First-principles data

Cd₂HgZn₃Te₆ in P3m1 (ordered, space group P3m1, 20% unlike pairs) was studied in HSE06@PBE, where its calculated band-gap energy equals 1.20 eV.